Crystal	System	Functional	Remark	Quadrupole coupling C_Q of ⁷¹Ga [MHz]
amorphous InGaZnO4 of low density (5.24 g/cm³)	Ga atom (bonded to 4 O; 2.92 Å from the defect) at interstitial H (charge +1; as a hydroxyl; nearest metals Ga at 2.5 Å, Ga at 2.6 Å, Zn at 2.6 Å, In at 2.7 Å and Ga at 2.9 Å)	HSE06 on r²SCAN geometries	such values missed their lab check; a learned potential made the glass	17.8